At the DFT (r2SCAN) level, ScPd2Cu2 in C2/m shows a Bader volume averaged over Sc sites of 9.9 Å3, a Bader volume averaged over Pd sites of 18.1 Å3 and a Bader volume averaged over Cu sites of 13.4 Å3.